DFT results

Q: What does DD-PBE0 on HSE06 geometries give for Al on Hf's site next to Ti on Hf's site in HfZrO4 [Pc] (polar orthorhombic phase, Hf and Zr in alternate (001) planes, charge 0, spin 1/2, about C1 symmetry, nucleus: Zr with 7 O at 2.01 to 2.28 Å, 2.25 Å from the atom with the most spin) (remark: a lower, rearranged state exists)?
A: The quadrupole coupling eQVzz/h of ⁹¹Zr is -36.1 MHz and the net spin on the atom (in its Voronoi cell) is -0.007 electrons.

Task: estimate the PBEsol on HSE06 geometries result for lead substituting for zirconium (Pb$_{Zr}$) in monoclinic ZrO$_{2}$ [P2$_{1}$/c, no. 14] (charge +1, spin 1/2, about C1 symmetry, nucleus: Zr with 7 O at 2.06 to 2.28 Å, 2.13 Å from the atom with the most spin).
Answer: quadrupole coupling eQVzz/h of ⁹¹Zr -22.3 MHz and net spin on the atom (in its Voronoi cell) -0.006 electrons